Calculated properties

formula, symmetry, expt., functional, remark, formation energy [eV per atom]
InHfZr4N4, Cm, -, DFT (r2SCAN), -, -1.05
rhombohedral Mg5Hg2Se3Te4, "R3m, No. 160", -, DFT (r2SCAN), -, -0.93
trigonal ScSiIO6, "P312, No. 149", -, MS-B86bl, -, -1.50
rhombohedral Zr3N2, "R-3c, No. 167", -, DFT (r2SCAN), -, -1.62
orthorhombic TaTiRu10, "Pmmm, No. 47", -, r2SCAN-L, doubtful: it includes the strain energy of another functional's geometry, -0.09
monoclinic HgPb2SnTe4, "P2/m, No. 10", -, optB88-vdW, doubtful: it includes the strain energy of another functional's geometry, -0.32
Pb3Hg2S5, C2/m, -, DFT (PBEsol), -, -0.34
tetragonal SrWNiAs2, "I-4m2, No. 119", -, rMS-RPBEl, doubtful: it includes the strain energy of another functional's geometry, -0.40
hexagonal ScV2, "P6/mmm, No. 191", -, DFT-LDA, -, 0.29
tetragonal ordered SnSe0.8Te0.2, "I4/mmm, No. 139", -, DFT (PBEsol), -, -0.40
monoclinic AgGa2S3I, "Cm, No. 8", -, DFT (PBEsol), -, -0.58
monoclinic C2H2Cl4, "P21/c, No. 14", -, rMS-RPBEl, doubtful: it includes the strain energy of another functional's geometry, -0.15
SrNi2In2, C2/m, -, DFT (PBEsol), -, -0.27
cubic Rh7Zn, "Fm-3m, No. 225", -, PET-OMat-S (machine-learned potential), -, -0.08
orthorhombic WRu6Ti5, "Cmmm, No. 65", -, vdW-DF2, doubtful: it includes the strain energy of another functional's geometry, -0.54
trigonal Cs2CeCl6, "P-3m1, No. 164", Cs2CeCl6 (phase not stated): formation enthalpy = -1974.1 kJ/mol (298 K), DFT (r2SCAN), -, -2.35
tetragonal AgInSe2, "P42/m, No. 84", AgInSe2 (I-42d): formation enthalpy = -241.8 kJ/mol, DFT (r2SCAN), -, -0.43
cubic LiNbIrAl, "F-43m, No. 216", -, DFT (r2SCAN), -, -0.75
Mo2Ni7, C2/m, -, SevenNet-l3i5 (machine-learned potential), -, -0.05
tetragonal Hf2NbGe2, "P4/mbm, No. 127", -, DFT-LDA, doubtful: it includes the strain energy of another functional's geometry, -0.74
rhombohedral ordered Mg0.875Zn0.125O, "R-3m, No. 166", -, DFT (PBEsol), -, -2.64
hexagonal TaCo3, "P63/mmc, No. 194", -, SevenNet-0 (machine-learned potential), -, -0.26
trigonal Co2Pd, "P-3m1, No. 164", -, DFT-LDA, doubtful: it includes the strain energy of another functional's geometry, 0.10
KBiHfTiO6, F-43m, -, DFT (r2SCAN), -, -2.63
Co2Pt2Ni3, Cmmm, -, MACE-MPA-0 (machine-learned potential), -, -0.01
monoclinic Cs4BiPO5, "Cm, No. 8", -, DFT (PBEsol), -, -1.67
In6AlN3As4, R3m, -, DFT (PBEsol), -, 0.14
tetragonal La3SnN2, "I4/mmm, No. 139", -, DFT (r2SCAN), -, -1.31
trigonal Hf4Si2CN, "P-3m1, No. 164", -, optB88-vdW, -, -1.07
trigonal HfNiCuAl, "P-3m1, No. 164", -, DFT (r2SCAN), -, -0.52
monoclinic ScHfFeGe2, "C2/m, No. 12", -, DFT (PBEsol), -, -0.71
cubic NaPbMnH6, "F-43m, No. 216", -, MACE-MPA-0 (machine-learned potential), -, 0.00